Calculated properties

| crystal | case | theory | remark | result |
|---|---|---|---|---|
| Ge(111), with one H on each top Ge atom | ordered monolayer of the alkyne C20H38 (Ge-H* + R-C≡CH → Ge-CH=CHR*, R = octadecyl), 4.81 molecules per nm², 2 per cell | optB88-vdW on rev-vdW-DF2 geometries | this kind of calculation missed its lab check; such changes were mostly too negative | surface-dipole contribution to the work function change on coating (vacuum-level step, no band bending) -1.09 eV |
| unmodified MgO (100) surface | ordered monolayer of the amine C6H7N (R-NH2 → RNH2*, R = phenyl), 4.55 molecules per nm², 2 per cell | r2SCAN+rVV10 on rev-vdW-DF2 geometries | this kind of calculation missed its lab check; such changes were mostly too negative; not every molecule is bonded to the surface | surface-dipole contribution to the work function change on coating (vacuum-level step, no band bending) -0.46 eV |
| bare Ru(0001) | ordered monolayer of the carboxylic acid C19H38O2 (R-COOH → RCOO* + ½ H2, R = octadecyl), 4.54 molecules per nm², 2 per cell | rev-vdW-DF2 | this kind of calculation missed its lab check; such changes were mostly too negative | work function change upon coating -1.65 eV |
| bare Ir(111) surface | ordered monolayer of the sulfonic acid C18H38O3S (R-SO3H → RSO3* + ½ H2, R = octadecyl), 5.24 molecules per nm², 1 per cell | BEEF-vdW on rev-vdW-DF2 geometries | this kind of calculation missed its lab check; such changes were mostly too negative | work function change upon coating -3.28 eV |